First-principles data

## an SnS-type monolayer of SnGeSSe (Ge and Se above, Sn and S below), in a form that is relaxed from a start with the two planes slid opposite ways, and the metals close together between the chalcogens, on the polar form's lattice
r2SCAN+rVV10 results
remark: not checked against measurements
energy difference ΔE relative to the polar phase: 96.81 meV per 4-atom cell

## monoclinic gallium sesquioxide, complex formed by indium on the gallium site and magnesium on the gallium site, charge +1, spin 1, on the Ga site with 6 O at a mean 2.00 Å and the Ga site with 6 O at a mean 2.00 Å, about C1 symmetry, nucleus: Ga with 4 O at 1.81 to 1.92 Å, 1.92 Å from the atom with the most spin
HSE06 results
e²qQ/h for ⁶⁹Ga: 32.8 MHz
η$_{EFG}$: 0.24
integrated spin magnetization in the atom's Voronoi volume: -0.005 electrons
s-orbital spin population in the atom's PAW sphere: -0.005 electrons
atomic p spin population ρ$_{p}$ (PAW sphere): -0.010 electrons
atomic d spin population ρ$_{d}$ (PAW sphere): 0.006 electrons

## interstitial O near the interface of ZrO$_{2}$/SiO$_{2}$ on Si(001), 4.7 Å into the amorphous ZrO2 from interface 3, the second interface of SiO2 with ZrO2, bonded to 1 Si + 2 Zr at charge -2, Fermi level at the VBM of Si, against O2 molecules
r2SCAN results
remark: one site in one model; includes a wider rearrangement of the stack; the defect moves or rebonds away from this site; not converged with the cell's size; not checked against measurements
E$_{form}$(q = -2): -3.23 eV

## otherwise hydrogen-covered silicon (001)-(2×1) surface, reaction GeH3C4H9(g) → GeH2C4H9* + H* (dissociative adsorption) at neighbouring atoms of two dimers in one row (bare Si and bare Si), 2.36 nm² cell
RPBE//r2SCAN+rVV10 results
remark: not checked against measurements
E$_{ads}$ of the unreacted molecule (negative = bound): 0.09 eV
overall reaction energy, from the separated reactants to the product: -2.04 eV

## (101)-oriented alpha-cristobalite SiO$_{2}$ with 4.9 Q3 Si-OH surface sites per nm², band of the C-C stretch of CH bonded to two C and Hf (the higher in wavenumber of 2 such; 2 modes per cell) at the reacting site before the step O-Hf(C5H5)(NMe2)(OH)* + H2O → O-Hf(C5H5)(OH)2* + HNMe2 (earlier: HfCp(NMe2)3 binds at O-H and loses NMe2 as HNMe2, then H2O replaces the grafted group's NMe2 with OH, releasing HNMe2), 1.6 nm² cell
r2SCAN+rVV10 results
mean length of the bonds involved in the stretch: 1.416 angstrom
axial component of the bond's Cartesian interatomic force constant: 28.9 eV/Å²

## grain boundary diffusion of Bi along the Σ5 (210)[001] symmetric tilt grain boundary in fcc Cu
r2SCAN results
remark: this method missed its lab check; may depend on the cell's width
diffusion barrier of the Bi interstitial or interstitialcy along [001]: 1.28 eV
diffusion barrier of the Bi interstitial or interstitialcy along [1$\bar{2}$0]: 1.28 eV

## divanadium nitride (V$_{2}$N) (P$\bar{3}$1m), Si solute, rich limits set by the pure elements or spontaneous vacancies, ignoring other compounds
RPBE on r2SCAN geometries results
remark: not checked against measurements
V-rich equilibrium activation enthalpy of interstitial diffusion, with its most stable site as the zero of energy: 3.70 eV
N-rich equilibrium activation enthalpy of interstitial diffusion, with its most stable site as the zero of energy: 4.74 eV

## conversion of adsorbed CHC(O)CHCO and adsorbed oxygen into adsorbed CC(O)CHCO and adsorbed OH on Rh(100)
r2SCAN+rVV10//rev-vdW-DF2 results
remark: not checked against measurements
surface reaction energy ΔE, each adsorbate in its own cell: 0.05 eV

## an antiparallel bilayer of GaSe-type AlS on PtS2 in AbC BaaB stacking, sites lettered from the bottom, anions in capitals, strained to a common lattice
rev-vdW-DF2 results
remark: not checked against measurements
energy of the valence band top measured from the vacuum level above: -6.096 eV
conduction band minimum relative to the top vacuum level: -4.627 eV

## amorphous In-Ga-Zn oxide (In:Ga:Zn = 1:1:2), O atom (bonded to 2 In and 2 Zn; 2.79 Å from the defect) at an O vacancy (charge 0; the missing O was bonded to 1 In, 1 Ga and 2 Zn; nearest metals Ga at 1.6 Å, In at 1.6 Å, Zn at 2.7 Å, Zn at 2.9 Å and Ga at 3.1 Å)
r2SCAN results
remark: not checked against measurements; a learned potential made the glass; with the core hole its sign may differ
initial-state O 1s binding energy relative to the average for oxygen in the defect-free film: -0.28 eV
initial-state O 1s core-level binding energy shift relative to the same atom in the defect-free structure: 0.02 eV

## step in which adsorbed Al(CH$_{3}$)$_{2}$ and adsorbed NiCl$_{2}$ react to give adsorbed Al(CH$_{3}$)$_{2}$Cl and adsorbed NiCl on Al-terminated NiAl(100)
r2SCAN+rVV10//rev-vdW-DF2 results
remark: this method puts whole depositions too far uphill
surface reaction energy ΔE, each adsorbate in its own cell: 0.15 eV

## zinc blende indium monophosphide (F$\bar{4}$3m), complex formed by beryllium on the indium site and oxygen on the phosphorus site, charge 0
r2SCAN results
mean Bader charge on 3 P atoms at 3.0 Å from the defect centre: -1.15 e
mean Bader charge on 3 In atoms at 3.1 Å from the defect centre: 1.02 e
mean Bader charge on 2 P atoms at 4.2 Å from the defect centre: -0.83 e
mean Bader charge on 3 In atoms at 5.2 Å from the defect centre: 0.82 e
mean Bader charge on 3 P atoms at 5.3 Å from the defect centre: -0.83 e
mean Bader charge on 2 P atoms at 6.0 Å from the defect centre: -0.83 e

## m-hafnium(IV) oxide, complex formed by tungsten on the hafnium site and an oxygen vacancy defect, on the O site with 3 Hf neighbours at a mean 2.08 Å, net spin 1 μB at charge +3 and 2 μB at charge +2
HSE06 results
remark: the spin is unsure; the pair isn't bound at some charges; such energies were too low in their lab check
vertical luminescence energy for conduction-band electron capture, initial defect charge +3: 1.77 eV
vertical photoionization energy for electron emission from charge state +2: 3.87 eV

## the gas-phase protolysis Zr(N(CH3)2)4 + HI → Zr(N(CH3)2)3I + HN(CH3)2
ωB97X-D3(BJ) results
length of the newly formed Zr–I bond in the first product: 2.75 angstrom
Zr–I Mayer bond order in the first product (new bond): 0.97
Hirshfeld stockholder charge on the first product's zirconium atom: 0.57 e
H-N bond length in the second product (bond formed by the reaction): 1.01 angstrom
Mayer bond order of the second product's new hydrogen–nitrogen bond: 0.98

## gaseous ReCl, name: rhenium monochloride
G0W0@ωB97X-D3(BJ)//ωB97X-D3(BJ) results
remark: not checked against measurements; a ground state's spin is unsure
BE of occupied level 7 (levels counted from the highest, degeneracies grouped): 13.3 eV
BE of occupied level 8 (levels counted from the highest, degeneracies grouped): 13.7 eV
BE of occupied level 9 (levels counted from the highest, degeneracies grouped): 24.7 eV

## cubic yttrium sesquioxide (Ia$\bar{3}$), manganese interstitial migration, path: the lowest for long-range travel, charge +3
r2SCAN results
remark: depends on the cell's size; a rival form or path lies close; the supercell may bias an open shell's anisotropy; not checked against measurements
migration energy E$_{m}$ at ΔV/V$_{0}$ = -1.5% (hydrostatic): 0.983 eV
migration energy E$_{m}$ at ΔV/V$_{0}$ = +1.5% (hydrostatic): 1.097 eV
activation energy for migration in the most favorable orientation, (001) biaxial strain of -2%: 0.769 eV
activation energy for migration in the most favorable orientation, (001) biaxial strain of +2%: 0.828 eV
minimum hopping barrier among orientations at ε = -1% under uniaxial stress σ ∥ [110]: 0.963 eV
minimum hopping barrier among orientations at ε = +1% under uniaxial stress σ ∥ [110]: 0.939 eV